First-principles data

At the r2SCAN level, the (101) surface of MgPd5Ag4 (P4/mmm) (9.3 Å film) shows a calculated bandgap of 0.0 eV.
At the MACE-MPA-0+D3(BJ) (machine-learned potential) level, the (110) surface plane of CrNaK2H6 (Fm-3m) (8.5 Å slab) shows an E_surf of 0.7 J/m^2.
At the PBEsol level, the (110) surface of Au8Ag3In2 (Cmmm) (21.0 Å film) shows an average DOS within approximately ±0.2 eV of the Fermi level of 0.293 states/eV per atom.
According to SevenNet-l3i5 (machine-learned potential), the point defect S_O in Al2Ca6O (C2/m) (1/4 substitution) has a substitution energy of 2.4 eV.
According to r2SCAN, the (100) surface of BaGaAl (P4/nmm) (6.7 Å film) has an E_surf of 0.7 J/m^2.
At the LDA level, the (100) surface plane of GaAgMg2S4 (I-42m) (14.2 Å slab) (remark: doubtful: it includes the strain energy of another functional's geometry) shows an E_surf of 1.0 J/m^2.
At the r2SCAN level, Zr3MoHf2Ta2C4N4 (C2/m) shows a ρ of 10.60 g cm⁻³, a mean NN distance of 2.239 Å, a lattice parameter along the a axis of 10.64 Å, a b lattice parameter of 3.190 Å, a cell length c of 11.15 Å and an angle between the a and c axes of the conventional cell of 99.38 deg.
According to r2SCAN, the (11-20) surface plane of Mo2VTiN4 (P-6m2) (7.0 Å slab) has an E_surf of 2.8 J/m^2.
According to PET-OMat-S (machine-learned potential), CaMgAg5 (I-4m2) has an elastic constant C44 of 12.45 GPa, a νH of 0.371, a longitudinal sound velocity vl (polycrystalline) of 3.506 km s⁻¹, a S-wave velocity of the polycrystalline material of 1.589 km s⁻¹ and a Debye temperature derived from elastic moduli of 195.2 K.
At the LDA level, the point defect V_Ti^× in Ti2PbCaO6 (Amm2) (30-atom simulation cell, with respect to the elemental phases) (remark: doubtful: it includes the strain energy of another functional's geometry) shows a defect formation energy of 13.4 eV.
At the r2SCAN level, LiCu2TaSe4 (P-42m) shows a formation energy from the elements of -0.8 eV/atom.
According to HSE06, the point defect As_In^× (site 3 of 4) in Al2In4N5As (Cm) (36-atom simulation cell, with respect to the elemental phases) (remark: doubtful: it includes the strain energy of another functional's geometry) has a defect formation energy of 2.0 eV.
At the r2SCAN level, the point defect Zr_La in Pd7La (Fm-3m) (1/4 substitution) shows a substitution energy of -0.4 eV.
According to r2SCAN, Y5Sc4In4 (I4/m) has an average DOS within approximately ±0.4 eV of the Fermi level of 0.982 states/eV per atom.
At the r2SCAN level, Sr5O4 (I4/m) shows a formation energy from the elements of -2.6 eV/atom.
According to HSE06, a neutral Ni vacancy in NiHg4 (Im-3m) (25-atom cell) has an average DOS within approximately ±0.4 eV of the Fermi level of 0.304 states/eV per atom.
At the PBEsol level, the point defect Ge_W in wolframite-type WMgO4 (P2/c) (1/8 substitution) (remark: doubtful: two programs disagree under PBEsol) shows a substitution energy of 6.6 eV.
At the SCAN+rVV10 level, a neutral Ge-on-Ir antisite (4-fold site) in Y4Ir7Ge6 (Im-3m) (34-atom cell) shows an average DOS within approximately ±0.4 eV of the Fermi level of 0.255 states/eV per atom.
At the rev-vdW-DF2 level, 3R-Lu2CCl2 (remark: doubtful) shows a direction-averaged hole mass mh (harmonic mean) of 0.921 m_0.
At the PBEsol level, the point defect Au_Ir in NiCo5Ir (I4mm) (1/5 substitution) shows a substitution energy of 0.6 eV.
At the r2SCAN level, the point defect Pt_Nb in D022 Al3Nb (1/9 substitution) shows an average DOS within approximately ±0.4 eV of the Fermi level of 0.167 states/eV per atom.
At the r2SCAN level, a neutral Sr vacancy (10-fold site) in Sr2B2S5 (P1) (36-atom cell) shows a mean outward relaxation of the nearest neighbours around the defect of 0.166 Å and a largest host-atom relaxation distance of 0.900 Å.
According to PBEsol, the (11-20) surface plane of PtCoIr2 (R3m) (8.1 Å slab) has an electron work function of 5.0 eV.
At the r2SCAN level, Ni2Ru4Lu5Y (I4/mmm) shows an atomic volume of 18 Å³ per atom.
According to HISS, Mg2Si3O8 (C2/m) has a calculated bandgap of 8.6 eV.
At the MGGAC level, the (110) surface of ScAuZnAl (F-43m) (11.4 Å film) shows an average DOS within approximately ±0.2 eV of the Fermi level of 0.357 states/eV per atom.
According to HSE06, a thin (11-20)-oriented layer of ordered InP0.75Sb0.25 (t_film ≈ 11 Å, surface ∥ parent {110}_cubic) has a calculated bandgap of 1.3 eV.
At the HISS+SOC level, the (110) surface plane of Cu2PdPt (Fm-3m) (8.4 Å slab) (remark: doubtful: it includes the strain energy of another functional's geometry) shows an E_surf of 1.6 J/m^2.
According to r2SCAN, the (110) surface plane of L21 AlTiZr2 (4.8 Å slab) has an electron work function of 3.7 eV.
According to r2SCAN+D3(BJ)-ATM+SOC, the (010) surface plane of CuFrAs (C2/m) (4.1 Å slab) (remark: doubtful: it includes the strain energy of another functional's geometry) has an E_surf of 0.7 J/m^2.
At the PET-OMat-S (machine-learned potential) level, the point defect V_Hf^× (site 1 of 2) in NbHf2TiO8 (Cmm2) (24-atom simulation cell, with respect to the elemental phases) shows a defect formation energy of 10.1 eV.
At the r2SCAN level, the (11-20) surface plane of ordered ZnS0.25Se0.5Te0.25 (R3m) (8.0 Å slab) shows an electron affinity χ of 3.5 eV.